Computed values

Task: estimate the r2SCAN+rVV10 result for tetragonal Cr5B3 (112) on a cubic CoSi2 (111) substrate.
Answer: interfacial work of separation 5.01 J/m2, smallest cross-interface atomic separation 2.07 Å and contact potential difference Φ(Cr5B3) − Φ(CoSi2) -1.33 eV

Task: estimate the r2SCAN+rVV10 result for trigonal SrMg2As2 (10-11) on a tetragonal FeF2 (101) substrate.
Answer: interfacial work of separation 0.92 J/m2, smallest cross-interface atomic separation 2.04 Å and interface dipole Δ -0.90 eV

Task: estimate the r2SCAN+rVV10 result for rhombohedral KLaO2 (0001) on a rhombohedral AgInO2 (11-20) substrate.
Answer: interfacial work of separation 0.35 J/m2, smallest cross-interface atomic separation 2.66 Å and interface dipole Δ -2.46 eV

Q: What does r2SCAN+rVV10 give for HfO2 (210) (polar orthorhombic hafnia type) covered by W (110) (remark: this method failed a lab check: a work of adhesion's change between two substrates)?
A: The interfacial work of separation is 1.78 J/m2, the Wad (capped at 2γ_metal) is 1.78 J/m2 and the equilibrium contact angle is 123 °.